Simulation summary

pyrite-type magnesium peroxide (110), 5.1 Å thick film by HISS -> conduction band minimum below the vacuum level 1.77 eV
Sn6TeS8 [Cm, no. 8] by r²SCAN+rVV10 -> atomic volume 24.2 Å3/atom
Mn2YGeSi, (100)-cut slab, thickness ≈ 8 Å, Re substituted for the outermost Mn by HSE06 hybrid DFT -> work function 4.38 eV
Mo2TiSiC4 [P3m1, no. 156], point defect V_C (q = 0) (next to 1 Mo and 3 Ti), 32-atom supercell by HSE06 hybrid DFT (remark: doubtful: the cell, or its vacuum, may be too small for this result) -> density of states N(E) averaged over approximately EF ± 0.4 eV 0.175 states/eV per atom
Sc2CF2 [P-3m1] by rVV10 (remark: doubtful) -> harmonic average of the effective mass of holes over crystal directions 1.079 m_0
ZrSc5Sb6 [C2/m, no. 12], point defect V_Sc (q = 0) (site 2 of 3), 48-atom simulation cell, with respect to the elemental phases by r²SCAN+D3(BJ)-ATM -> formation enthalpy 3.14 eV
ordered RuGe0.25Si0.75 (110) [P4/mmm, no. 123], 4.1 Å thick film by GGA-PBEsol -> surface energy per unit area 2.00 J/m^2
ordered Zr0.5Ti0.5I2, point defect Nb_Zr in a sheet, 1-in-6 replacement by r2SCAN meta-GGA -> conduction band minimum below the vacuum level 3.70 eV
SnHfS2Te2 [P3m1, no. 156], point defect Te_S (q = 0) (next to 3 Hf), 24-atom supercell by r²SCAN+rVV10 -> density of states N(E) averaged over approximately EF ± 0.4 eV 0.197 states/eV per atom
YCu4Zn2 [I4/mmm], neutral Cu vacancy, 28-atom cell by r2SCAN meta-GGA -> mean outward relaxation of the nearest neighbours around the defect -0.016 Å, maximum host-atom displacement Δr_max 0.186 Å
Zn3Cu2Sc2 (100) [C2/m, no. 12], 8.3 Å thick film by r²SCAN+D3(BJ) -> density of states N(E) averaged over approximately EF ± 0.2 eV 0.703 states/eV per atom
arsenic triselenide [Pnma, no. 62] by DFT-LDA -> computed energy band gap 0.67 eV; vs expt.: As2Se3 (amorphous): optical gap 1.73 eV (optical absorption and reflectivity)
MnCrV3 [Cmcm, no. 63] by GGA-PBEsol (remark: without LO-TO splitting) -> highest optical phonon frequency at Γ 336 1/cm
Cu4NaSe2S2 [P3m1, no. 156] by r2SCAN meta-GGA -> crystal density 5.124 g/cc, mean nearest-neighbor separation 2.361 Å, lattice parameter a 3.889 Å, unit-cell edge length c 12.35 Å, average distance from S to its 4 nearest neighbors 2.297 Å, average distance from Se to its 4 nearest neighbors 2.361 Å
SrCa3Pt [Pm-3m], neutral Sr-on-Pt antisite, 40-atom cell, from the pure elements by vdW-DF-cx (remark: doubtful: it includes the strain energy of another functional's geometry) -> formation enthalpy 4.26 eV
LiH3O2 [C2/m, no. 12] by HSE06+D3 -> computed widest band gap in the vicinity of the Fermi level 6.853 eV, computed energy separation between the highest filled and lowest empty states 6.853 eV